Computed values

formula, system, theory, remark, result
H at an interstitial site in amorphous In-Ga-Zn oxide (In:Ga:Zn = 3:1:2 at. ratio), 168-atom sample no. 4, HISS + transition-state theory with r²SCAN prefactors, "a learned potential made the glass; the activation energy is too high, to judge by measurements", "log10(D [cm²/s]) (q = +1, T = 100 °C) -17.7; log10(D [cm²/s]) (q = +1, T = 200 °C) -14.2; log10(D [cm²/s]) (q = +1, T = 300 °C) -11.8; log10(D [cm²/s]) (q = +1, T = 400 °C) -10.2"
"V_O defect in amorphous In-Zn oxide, In/Zn = 1/2", mean over samples, HSE06 + transition-state theory with r²SCAN prefactors, a learned potential made the glass; not checked against measurements, "log10(D [cm²/s]) (q = +2, T = 100 °C) -17.5; log10(D [cm²/s]) (q = +2, T = 200 °C) -14.0; log10(D [cm²/s]) (q = +2, T = 300 °C) -11.8; log10(D [cm²/s]) (q = +2, T = 400 °C) -10.3"
"hydrogen interstitial defect in a-Ga-Zn-O, Ga/Zn = 1/5", 150-atom sample no. 1, HISS + transition-state theory with r²SCAN prefactors, "a learned potential made the glass; the activation energy is too high, to judge by measurements; the highest saddle's energy is only estimated", "trap-limited defect diffusivity at 100 °C as log10(D in cm²/s), E_F at the CBM, trapping in charge state -1 -20.4; trap-limited defect diffusivity at 200 °C as log10(D in cm²/s), E_F at the CBM, trapping in charge state -1 -16.4; trap-limited defect diffusivity at 300 °C as log10(D in cm²/s), E_F at the CBM, trapping in charge state -1 -13.7; trap-limited defect diffusivity at 400 °C as log10(D in cm²/s), E_F at the CBM, trapping in charge state -1 -11.9"
"V_O defect in amorphous Ga-Zn oxide, Ga/Zn = 1/2", 156-atom sample no. 3, DD-PBE0 + transition-state theory with r²SCAN prefactors, a learned potential made the glass; not checked against measurements; corrected for the glass's own relaxation, "trap-limited defect diffusivity at 100 °C as log10(D in cm²/s), E_F at the CBM, trapping in charge state 0 -38.8; trap-limited defect diffusivity at 200 °C as log10(D in cm²/s), E_F at the CBM, trapping in charge state 0 -30.6; trap-limited defect diffusivity at 300 °C as log10(D in cm²/s), E_F at the CBM, trapping in charge state 0 -25.3; trap-limited defect diffusivity at 400 °C as log10(D in cm²/s), E_F at the CBM, trapping in charge state 0 -21.5"